vacuum-separated Hf$_{0.5}$Zr$_{0.5}$O$_2$ (100) slab containing 6 cation planes and constructed from the non-centrosymmetric orthorhombic structure (space group Pca2_1), polar axis c, Hf and Zr in alternate planes, 1×2 cell, bare, doped with 1 Y for Hf and 1 interstitial H per 51 Å² cell, dopants in the middle layers / PBEsol on r2SCAN+rVV10 geometries (remark: not checked against measurements; the doped film is only metastable; its sign can depend on which middle layer the dopants took) / vacuum-level offset relative to its undoped value (high-E$_{vac}$ face minus low-E$_{vac}$ face, labelled prior to doping): -0.31 eV
freestanding (0001)-oriented film of wurtzite ZnO (P63mc, 7 cation layers thick), 2×2 slab, 2 OH⁻ on the positive face and 2 H⁺ on the negative face, 1 Be on the Zn sublattice per 36 Å² cell, in the outermost cation layer next to the H⁺-covered face / PBEsol on r2SCAN+rVV10 geometries (remark: not checked against measurements; sensitive to the arrangement of H) / change in E$_{vac}$(positive polar face) − E$_{vac}$(negative polar face) due to doping: 0.02 eV
unsupported 6-cation-layer ZrO$_2$ (101) slab cleaved from the tetragonal P42/nmc phase, indexed on a 3.6 × 3.6 × 5.2 Å cell, with 2 H2O taken up on each face, doped with 1 Al for Zr and 1 interstitial H per 45 Å² cell, dopants in the second cation layer / r2SCAN+rVV10 (remark: not checked against measurements; sensitive to the arrangement of H) / doping-induced change in the vacuum level difference (dopant-side surface minus opposite surface): -0.09 eV
vacuum-separated ZrO$_2$ (001) slab containing 6 cation planes and constructed from the non-centrosymmetric orthorhombic structure (space group Pca2_1), c as the polar axis, per 1×2 cell of area 53 Å²: 1 Ba replacing Zr in the innermost layers, 1 O missing, negative surface decorated with 2 H⁺ and positive surface with as many OH⁻ / r2SCAN on r2SCAN+rVV10 geometries (remark: not checked against measurements; sensitive to the arrangement of H; its sign can depend on which middle layer the dopants took) / change in E$_{vac}$(positive polar face) − E$_{vac}$(negative polar face) due to doping: -0.32 eV
vacuum-separated ZrO$_2$ (001) slab containing 6 cation planes and constructed from the non-centrosymmetric orthorhombic structure (space group Pca2_1), polar c axis, 1×2 cell, 2 OH⁻ on the P+ face and 2 H⁺ on the P− face, 1 Mg_Zr + 1 V_O per 53 Å² cell, Mg in the outermost cation layer of the P+ face / r2SCAN+rVV10 (remark: not checked against measurements; the doped film is only metastable; includes a lasting rearrangement of the host; sensitive to the arrangement of H) / change in E$_{vac}$(positive polar face) − E$_{vac}$(negative polar face) due to doping: -0.23 eV
vacuum-separated Hf$_{0.5}$Zr$_{0.5}$O$_2$ (111) slab containing 6 cation planes and constructed from the non-centrosymmetric orthorhombic structure (space group Pca2_1), polar axis c, Hf and Zr in alternate planes, with 1 × (OH⁻ added on the positive face and H⁺ added on the negative face), doped with 2 N for O and 1 O vacancy per 45 Å² cell, dopants in the middle layers / r2SCAN+rVV10 (remark: not checked against measurements; sensitive to the arrangement of H; its sign can depend on which middle layer the dopants took) / change in E$_{vac}$(positive polar face) − E$_{vac}$(negative polar face) due to doping: 0.10 eV